Computed values

[PET-MAD-S 1.6 (machine-learned potential)] KMgSbCl₆ in P312, #149: E_f = -1.7 eV/atom
[r2SCAN+D3(BJ)] Ga₃AlP₂As₂ in Pmm2, #25 (remark: doubtful: it includes the strain energy of another functional's geometry): E_f = -0.5 eV/atom
[PET-MAD-S 1.6 (machine-learned potential)] ordered Cu₅Sn₀.₅Ge₀.₅ in C2/m, #12: E_f = 0.1 eV/atom
[AM05] titanium niobium molybdenum nitride (Ti₄Nb₃MoN₄) in I4mm, #107 (remark: doubtful: it includes the strain energy of another functional's geometry): E_f = -1.1 eV/atom
[SCAN+rVV10] sodium magnesium tin telluride (Na₂MgSnTe₄) in P2/m, #10 (remark: doubtful: it includes the strain energy of another functional's geometry): E_f = -0.7 eV/atom
[SevenNet-0 (machine-learned potential)] Mg4ZnS5 in I-4m2: E_f = -1.3 eV/atom
[rVV10] Sc₄SSeTe₄ in Pm, #6: E_f = -1.4 eV/atom
[r²SCAN] Y₄Fe₄B₃C in I4mm, #107: E_f = -0.3 eV/atom
[SevenNet-0 (machine-learned potential)] Na2Li2PtO4 in C2/m: E_f = -1.4 eV/atom
[r2SCAN+SOC] hafnium indium carbide in R3m, #160 (remark: doubtful: it includes the strain energy of another functional's geometry): E_f = -0.8 eV/atom
[r2SCAN+rVV10] In2Ga2AlAs5 in I-4m2: E_f = -0.4 eV/atom
[rSCAN] copper scandium aluminum oxide (Cu₃ScAl₂O₆) in C2/m, #12 (remark: doubtful: it includes the strain energy of another functional's geometry): E_f = -2.4 eV/atom
[HSE] scandium indium gallium nitride (ScInGa₂N₄) in C2/m, #12: E_f = -0.4 eV/atom
[r2SCAN+rVV10] YRu2P2 in I4/mmm: E_f = -1.2 eV/atom
[GGA-PBEsol] francium lutetium selenide (FrLuSe₂) in P6₃/mmc, #194: E_f = -1.6 eV/atom
[r2SCAN+SOC] Sr-Y-Pb compound SrYPb₄ in I4̄m2, #119: E_f = -0.4 eV/atom
[LDA] cadmium hafnate in R3̄, #148: E_f = -3.0 eV/atom
[HSE] palladium silver gold oxide (Pd₃Ag₂AuO₆) in P2/m, #10: E_f = -0.2 eV/atom
[HSE] Sc-Pd-Ni compound Sc₃Pd₂Ni in P4/mmm, #123: E_f = -0.9 eV/atom
[r2SCAN+SOC] Pd-Ga compound PdGa₂ in Fm3̄m, #225: E_f = -0.4 eV/atom
[r²SCAN] Ag-Cu compound AgCu₅ in P4/mmm, #123: E_f = 0.1 eV/atom
[optPBE-vdW] Y-Au-Ag compound Y₂AuAg in Fm3̄m, #225: E_f = -0.7 eV/atom
[SCAN] Ti-Zn-Ga compound Ti₆ZnGa in Pm3̄, #200: E_f = -0.3 eV/atom
[N12] Ta-Ir-Co-Al compound TaIrCoAl in R3m, #160: E_f = -0.6 eV/atom
[BLYP] In5AlSb6 in Pmm2 (remark: doubtful: it includes the strain energy of another functional's geometry): E_f = -0.2 eV/atom
[r²SCAN] Sc3RhIn3Si2 in P-62m: E_f = -0.7 eV/atom
[LDA] antiperovskite Co₃CuN: E_f = -0.1 eV/atom
[rVV10] W₄Se₅STe₂ in P1, #1: E_f = -0.4 eV/atom
[SevenNet-0 (machine-learned potential)] Cu5SnSi in P4/mmm: E_f = 0.0 eV/atom
[r²SCAN] magnesium mercury zinc selenide (Mg₂HgZnSe₄) in P3m1, #156: E_f = -1.0 eV/atom
[PET-MAD-S 1.6 (machine-learned potential)] cesium cadmium phosphide (CsCdP) in P4/nmm, #129: E_f = -0.5 eV/atom
[WC] sodium zinc arsenate in I4̄, #82: E_f = -1.5 eV/atom